| Crystal | Symmetry | Case | Functional | Remark | Result |
|---|---|---|---|---|---|
| ZrSnSe4 | No. 31 | - | HSE06+D3(BJ) | - | calculated gap between filled and empty levels 0.131 eV |
| NaGeP | No. 156 | neutral germanium monovacancy (VGe), cell size N_atoms = 72 | r²SCAN | - | calculated widest gap near the Fermi level 0.883 eV; calculated gap between filled and empty levels 0.000 eV |
| ScRhAu2 | I-4m2 | (100) surface, 4.0 Å film | GGA-PBEsol | doubtful | density of states within about 0.2 eV of the Fermi level 0.512 states/eV per atom |
| Mg2YAs2 | - | (11-20) slab, film thickness ~11 Å, plane indexed on the ordered lattice, Al replacing the outermost Mg atoms | HISS+SOC | - | calculated band gap 0.00 eV |
| RbCaSb (100) | No. 129 | d_slab = 8.0 Å | PET-OMAD-S (machine-learned potential) | - | surface energy 0.44 J/m2 |
| Pt2In3 | No. 164 | - | DFT-LDA | - | density of states within about 0.4 eV of the Fermi level 0.269 states/eV per atom |
| Zr3In | - | (0001) slab, ~10 Å thick, outermost In replaced by Pb | r²SCAN | - | density of states within about 0.2 eV of the Fermi level 1.189 states/eV per atom |
| wolframite-type MgMoO4 | - | substitutional manganese on the molybdenum site (MnMo), 1 out of 4 | B3LYP | - | calculated gap between filled and empty levels 2.125 eV; net spin moment of the cell 1 μB; largest spin moment on one atom 1.642 μB |
| Zn4In4PO9 | No. 160 | middle dopant pair | HISS | - | calculated widest gap near the Fermi level 0.910 eV; net spin moment of the cell 2 μB; largest spin moment on one atom 0.475 μB |
| pyrochlore In2Si2O7 | - | substitutional cobalt on the silicon site (CoSi), 1 out of 8 | r²SCAN | - | lattice constant a 9.457 Å; mean distance from the doped site to its 6 nearest neighbours 1.869 Å; change in volume per atom 0.807 % |
| ZnInNO | No. 29 | neutral indium monovacancy (VIn), 32-atom supercell, referenced to the pure elements | SevenNet-l3i5 (machine-learned potential) | - | formation energy 5.90 eV |
| Mg2Si (111) | No. 225 | d_slab = 14.6 Å | r²SCAN | - | surface energy 0.68 J/m2 |
| Nb4Ir4Ga2BiSb | No. 82 | - | GGA-PBEsol | - | hole mass (harmonic mean over directions) 0.397 m_e; shear modulus (Hill average) 70.22 GPa; Young's modulus (Hill average) 187.1 GPa; highest zone-centre vibration of the computed cell 253.9 cm⁻¹; energy of mixing from Nb2Ir2GaBi and Nb2Ir2GaSb in the I-42d structure 1.568 meV/atom; Poisson's ratio (Hill average) 0.332 |
| Ca6Mg2O | No. 225 | substitutional phosphorus on the oxygen site (PO), 1 out of 4 | GGA-PBEsol | - | substitution energy 3.43 eV |
| MnNb2Ge | Ama2 | - | PET-OMat-S (machine-learned potential) | - | volume 15.5 Å³/atom |
| WC-type NbN | P-6m2 | Mo substituting for Nb, 1 in 18 | GGA-PBEsol | - | substitution energy 1.28 eV |